amorphous InGaZnO4 of low density (5.53 g/cm³), O atom (bonded to 1 In and 2 Ga at 1.83 to 2.30 Å), defect-free, quenched sample 6 by r2SCAN with semicore states (remark: such values missed their lab check; a learned potential made the glass) → quadrupole coupling C_Q of ¹⁷O -4.57 MHz